Computed values

At the r2SCAN+rVV10 level, a Hf atom (in C6H17HfN2O; bonded to 2 N and O, and to 2 O of the surface) of the adsorbed product of the step O-Hf(NEtMe)3* + H2O → O-Hf(NEtMe)2(OH)* + HNEtMe (earlier: Hf(NEtMe)4 binds at O-H and loses NEtMe as HNEtMe) on (-111)-oriented monoclinic HfO2 after surface hydroxylation (2.3 × 10¹⁴ terminal and 2.3 × 10¹⁴ bridging OH groups/cm²) (surface concentration Γ = 0.76 nm⁻²) (remark: the product may have lower forms) shows a minimum Hf–N bond length of 2.05 Å, a max. Hf-N bond distance of 2.16 Å, a d_Hf-O of 2.08 Å, a shortest Hf–O bond length to the surface of 1.90 Å, a longest Hf–O(surf) bond length of 2.18 Å and a perpendicular height above the outermost heavy atom of the adsorbate-free substrate of 0.8 Å. At the r2SCAN+rVV10 level, a Hf atom (bonded to 4 N, and to 3 O of the surface) of intact adsorbed Hf(NEtMe)4 on bare α-Al2O3(0001) (coverage 0.73 per nm²) shows a minimum Hf–N bond length of 2.11 Å, a max. Hf-N bond distance of 2.36 Å, a bond length between adsorbate Hf and surface O of 2.38 Å and a perpendicular height above the outermost heavy atom of the adsorbate-free substrate of 1.8 Å. At the r2SCAN+rVV10 level, a Hf atom (in C6H18HfN3; bonded to 3 N, and to 3 Al of the surface) of the adsorbed product of the step Hf(NMe2)4 → Hf(NMe2)3* + NMe2* on bare Al(111) (coverage 0.91 per nm²) (remark: the product may have lower forms) shows a minimum Hf–N bond length of 2.02 Å, a max. Hf-N bond distance of 2.23 Å, a shortest Hf–Al bond length to the surface of 2.91 Å, a longest Hf–Al(surf) bond length of 3.24 Å and a perpendicular height above the outermost heavy atom of the adsorbate-free substrate of 2.5 Å. According to r2SCAN+rVV10, a Hf atom (in C8H25HfN4; bonded to 4 N, and to O of the surface) of reacted Hf(NMe2)4 (turned into C8H25HfN4 (with H from the slab, on O)) on 4H-SiC(0001) surface whose top silicon atoms each carry one chemisorbed OH (surface concentration Γ = 1.02 nm⁻²) (remark: an idealized termination; other products may be lower) has a minimum Hf–N bond length of 2.06 Å, a max. Hf-N bond distance of 2.28 Å, a bond length between adsorbate Hf and surface O of 2.15 Å and a perpendicular height above the outermost heavy atom of the adsorbate-free substrate of 2.3 Å. According to r2SCAN+rVV10, a Hf atom (in a molecule with no bond to the surface; bonded to 3 N and 5 C) of intact adsorbed HfCp(NMe2)3 on CH3-terminated amorphous SiO2 (4.1 Si-CH3 nm⁻²) (surface concentration Γ = 0.69 nm⁻²) (remark: one small patch, and a learned potential made the glass) has a minimum Hf–N bond length of 2.04 Å, a max. Hf-N bond distance of 2.05 Å, a minimum Hf–C bond length of 2.53 Å, a max. Hf-C bond distance of 2.58 Å and a perpendicular height above the outermost heavy atom of the adsorbate-free substrate of 2.2 Å. According to r2SCAN+rVV10, a Hf atom (in C6H18HfN3; bonded to 3 N, and to O and 2 Ru of the surface) of the adsorbed product of the step Hf(NMe2)4 → Hf(NMe2)3* + NMe2* on Ru(0001), with a quarter layer of O in hcp hollows (2×2) (coverage 0.99 per nm²) (remark: the product may have lower forms) has a minimum Hf–N bond length of 2.05 Å, a max. Hf-N bond distance of 2.13 Å, a bond length between adsorbate Hf and surface O of 2.12 Å, a shortest Hf–Ru bond length to the surface of 2.74 Å, a longest Hf–Ru(surf) bond length of 3.41 Å and a perpendicular height above the outermost heavy atom of the adsorbate-free substrate of 1.4 Å. According to r2SCAN+rVV10, a Hf atom (bonded to 9 N of the surface) of the adsorbed product of the step HfCl3* → HfCl2* + Cl* (earlier: HfCl4 dissociates at its bond to Cl) on clean β-Si3N4(0001) surface (surface concentration Γ = 0.67 nm⁻²) (remark: the surface is metastable, as it has a lower form; the product may have lower forms) has a shortest Hf–N bond length to the surface of 2.18 Å, a longest Hf–N(surf) bond length of 2.81 Å and a perpendicular height above the outermost heavy atom of the adsorbate-free substrate of -1.5 Å. At the r2SCAN+rVV10 level, a Hf atom (in C9H17HfN2; bonded to 2 N and 5 C, and to Si of the surface) of the adsorbed product of the step Si-H* + HfCp(NMe2)3 → Si-Hf(C5H5)(NMe2)2* + HNMe2 on Si(100)-(2×1), with one H on each dimer atom (coverage 0.85 per nm²) (remark: the product may have lower forms) shows a minimum Hf–N bond length of 2.01 Å, a max. Hf-N bond distance of 2.02 Å, a minimum Hf–C bond length of 2.48 Å, a max. Hf-C bond distance of 2.54 Å, a bond length between adsorbate Hf and surface Si of 2.78 Å and a perpendicular height above the outermost heavy atom of the adsorbate-free substrate of 2.9 Å. According to r2SCAN+rVV10, a Hf atom (in C9H24HfN3; bonded to 3 N, and to 3 O of the surface) of the adsorbed product of the step Hf(NEtMe)4 → Hf(NEtMe)3* + NEtMe* on clean (-111)-oriented monoclinic ZrO2 surface (surface concentration Γ = 0.75 nm⁻²) (remark: the product may have lower forms) has a minimum Hf–N bond length of 2.04 Å, a max. Hf-N bond distance of 2.23 Å, a shortest Hf–O bond length to the surface of 2.02 Å, a longest Hf–O(surf) bond length of 2.44 Å and a perpendicular height above the outermost heavy atom of the adsorbate-free substrate of 1.1 Å. At the r2SCAN+rVV10 level, a Hf atom (in C11H24HfN3; bonded to 3 N and 5 C, and to O of the surface) of reacted HfCp(NMe2)3 (turned into C11H24HfN3 (with H from the slab, on O)) on hydroxylated anatase TiO2(001), with 4.7 terminal OH per nm² (coverage 0.78 per nm²) (remark: the real surface's full reconstruction is left out; other products may be lower) shows a minimum Hf–N bond length of 2.01 Å, a max. Hf-N bond distance of 2.45 Å, a minimum Hf–C bond length of 2.49 Å, a max. Hf-C bond distance of 2.52 Å, a bond length between adsorbate Hf and surface O of 2.33 Å and a perpendicular height above the outermost heavy atom of the adsorbate-free substrate of 2.5 Å. According to r2SCAN+rVV10, a Hf atom (in C6H18HfN3; bonded to 3 N, and to 2 N of the surface) of the adsorbed product of the step Hf(NMe2)4 → Hf(NMe2)3* + NMe2* on clean AlN(10-10) surface (surface concentration Γ = 1.08 nm⁻²) (remark: the product may have lower forms) has a minimum Hf–N bond length of 2.06 Å, a max. Hf-N bond distance of 2.33 Å, a shortest Hf–N bond length to the surface of 2.14 Å, a longest Hf–N(surf) bond length of 2.20 Å and a perpendicular height above the outermost heavy atom of the adsorbate-free substrate of 1.7 Å.